First-principles data

SnSiO4 in F-43m by LAK (remark: doubtful: it includes the strain energy of another functional's geometry) => energy of mixing from SiO2 and SnO2 in the Fd-3m structure 17.55 meV/atom
tetragonal ordered Sn$_{0.25}$Si$_{0.75}$O$_2$ in P-4m2 by r2SCAN meta-GGA (remark: doubtful: the cell and its end members may not have kept one structure) => energy of mixing from SiO2 and SnO2 in the Fd-3m structure 34.26 meV/atom